crystal	case	theory	remark	result
gaseous IrH	name: iridium monohydride	ωB97M-V//ωB97X-D3(BJ)	not checked against measurements	vertical ionization energy 8.81 eV; adiabatic ionization energy 8.81 eV
gaseous HfF3(NH2)	name: amidotrifluorohafnium	ωB97M-V//ωB97X-D3(BJ)	not checked against measurements	vertical ionization energy 10.62 eV; adiabatic ionization energy 9.97 eV; adiabatic electron affinity 0.04 eV; anion vertical detachment energy 1.63 eV
gaseous Ni(MeCp)H	name: hydrido(methylcyclopentadienyl)nickel	r2SCAN-D4//ωB97X-D3(BJ)	not checked against measurements	vertical ionization energy 7.78 eV; adiabatic ionization energy 7.37 eV; anion vertical detachment energy 1.38 eV
gaseous SeCl(SH)	name: chloro(sulfanyl)selenium	CCSD(T)//ωB97X-D3(BJ)	not checked against measurements	vertical ionization energy 9.34 eV; adiabatic ionization energy 8.98 eV; vertical electron affinity 0.38 eV; adiabatic electron affinity 1.80 eV